Calculated properties

Q: What does r2SCAN, static, by perturbation theory give for Cs2WS4 (cesium tetrathiotungstate) (#6)?
A: The static powder SHG coefficient is 3.76 pm/V and the maximum static SHG coefficient for parallel polarizations is 7.82 pm/V.

Task: estimate the r2SCAN, static, by perturbation theory result for LiPbBO3 (P3).
Answer: static powder SHG coefficient 5.92 pm/V and maximum static SHG coefficient for parallel polarizations 8.96 pm/V

Task: estimate the r2SCAN, static, by perturbation theory result for BiCaIO2 (#107).
Answer: static powder SHG coefficient 10.72 pm/V and maximum static SHG coefficient for parallel polarizations 12.71 pm/V